Simulation summary

DFT-LDA gives C8H6F4 (P-1, No. 2) (remark: doubtful) a CBM effective mass of 2.18 m_0.
r2SCAN meta-GGA gives Sr2Au6In (Fm-3m, No. 225) (1 GPa) (remark: doubtful) a D(E) averaged from about 0.2 eV below to about 0.2 eV above E_F of 0.224 states/eV per atom.